DFT-PBE predicts that tetragonal Co3Mn2Pt2 (space group #139) has a volume of 12.3 Å³ per atom.
HSE06@PBE gives tetragonal Hf3S8Zr (space group #111) a computed smallest direct gap of 1.936 eV.
revPBE gives orthorhombic CoF4Fe (space group #65) a magnetic moment of 0.23 μB per atom.
hybrid DFT (HSE06) gives wurtzite FLi a computed band gap of 10.21 eV. Experimentally, FLi (Fm-3m) has a band gap of 13.7 eV (single crystal, optical absorption).